{"formula": "Ag2GeTe2S", "sg": "Cmc21", "xc": "r2SCAN+rVV10", "magnetization M [μ_B/atom]": 0.00}
{"formula": "Li3MgCd2Te3Br3", "sg": "Pmn21", "case": "Se atom occupying a Br lattice site", "xc": "r2SCAN, against HSE06's band edges", "dopant acceptor level above the VBM [eV]": 0.22, "ionization energy of the deepest defect level, measured from the nearer band edge [eV]": 0.22}
{"formula": "Li5Nb4SbF30", "sg": "P3", "xc": "G₀W₀@r2SCAN", "calculated G₀W₀ gap [eV]": 9.85}
{"formula": "Hf3Ge", "sg": "P42/n", "xc": "DFT (r2SCAN)", "bulk modulus K [GPa]": 130}
{"formula": "RbCaReO5", "sg": "Cmcm", "xc": "hybrid DFT (HSE06)", "calculated direct band gap [eV]": 3.33}
{"formula": "KH2S3", "sg": "P1", "xc": "r2SCAN+rVV10", "heat of formation [eV per atom]": -0.47}
{"formula": "TaNi5PoSe", "sg": "Cmcm", "xc": "r2SCAN+rVV10", "heat of formation [eV per atom]": -0.26}
{"formula": "Ag2SnSeS2", "sg": "Cmc21", "xc": "r2SCAN+rVV10", "bulk modulus K [GPa]": 53}